Crystal & Space group & Method & Result \\
\hline
FeInF$_{6}$ & R$\bar{3}$ & r²SCAN+U & volume increase of the Li-filled structure relative to the unfilled host 4.9 %; average lithium insertion voltage 3.25 V; mean binding energy of lithium atoms occupying interstitial voids 3.25 eV per atom; lithium atoms accommodated per host formula unit 1; decomposition energy after filling with lithium (negative if stable) 40 meV/atom \\
CoAsO$_{4}$ & I4$_{1}$md & r²SCAN+U & volume increase of the Li-filled structure relative to the unfilled host 51.3 %; average lithium insertion voltage 3.82 V; mean binding energy of lithium atoms occupying interstitial voids 3.82 eV per atom; lithium atoms accommodated per host formula unit 1 \\
trirutile Fe$_{2}$TeO$_{6}$ & - & r²SCAN+U & volume increase of the Li-filled structure relative to the unfilled host 11.9 %; average lithium insertion voltage 2.33 V; mean binding energy of lithium atoms occupying interstitial voids 2.33 eV per atom; lithium atoms accommodated per host formula unit 2; decomposition energy after filling with lithium (negative if stable) 126 meV/atom \\
CuNi$_{4}$O$_{8}$ & Cm & r²SCAN+U & volume increase of the Li-filled structure relative to the unfilled host 9.7 %; average lithium insertion voltage 3.61 V; mean binding energy of lithium atoms occupying interstitial voids 3.61 eV per atom; lithium atoms accommodated per host formula unit 2; decomposition energy after filling with lithium (negative if stable) 80 meV/atom \\
GdCrO4 & I41/amd & r²SCAN+U & volume increase of the Li-filled structure relative to the unfilled host 6.1 %; average lithium insertion voltage 2.49 V; mean binding energy of lithium atoms occupying interstitial voids 2.49 eV per atom; lithium atoms accommodated per host formula unit 1; decomposition energy after filling with lithium (negative if stable) 103 meV/atom \\
NiRhF$_{6}$ & R$\bar{3}$ & r²SCAN+U & volume increase of the Li-filled structure relative to the unfilled host 6.5 %; average lithium insertion voltage 4.80 V; mean binding energy of lithium atoms occupying interstitial voids 4.80 eV per atom; lithium atoms accommodated per host formula unit 1; decomposition energy after filling with lithium (negative if stable) 45 meV/atom \\